DFT results

| Compound | Symmetry | Case | Theory | Remark | Result |
|---|---|---|---|---|---|
| ZrSiO4 | I41/amd | vacancy of O next to a vacancy of O, charge +1, spin 1/2, about C2v symmetry, nucleus: Zr with 7 O at 2.05 to 2.25 Å, 3.7 Å from the atom with the most spin, mean of 2 alike | r²SCAN on HSE06 geometries | not checked against measurements | ⁹¹Zr nuclear quadrupole coupling constant (NQCC) -50.5 MHz |
| isolated slab of 6 cation layers cleaved from bulk rutile TiO$_2$ (P42/mnm) along the (110) plane | - | 2×1 cell, bare, doped with 1 La for Ti and 1 F for O per 38 Å² cell, dopants in the middle layers | PBEsol on r²SCAN+rVV10 geometries | not checked against measurements | solution energy (taking up hexagonal La2O3 and HF and giving off rutile TiO2 and H2O) 1.015 eV per La; abs. change in face-to-face E$_{vac}$ offset (doped vs. undoped) 1.50 eV |
| Al$_5$O$_{12}$Y$_3$ garnet | - | $\mathrm{Ag_{Y}}$ defect | HSE06 | a further charge may be stable | lowest value of q among the stable charge states -2 e |
| ordered Hf$_{0.5}$Zr$_{0.5}$O$_2$ | Pc | $\mathrm{La_{Hf}}$-$\mathrm{Ti_{Hf}}$ complex, polar orthorhombic phase, Hf and Zr in alternate (001) planes, charge 0, spin 1/2, about C1 symmetry, nucleus: La with 8 O at 2.21 to 3.00 Å, part of the defect, 4.7 Å from the atom with the most spin | DD-PBE0 on HSE06 geometries | hardly checked against measurements for such a metal; a lower, rearranged state exists; the isotropic part lacks core polarization | isotropic hyperfine constant a$_{iso}$ of ¹³⁹La 22.6 MHz; anisotropic ¹³⁹La hyperfine coupling constant b (A∥ = a + 2b) 11.0 MHz |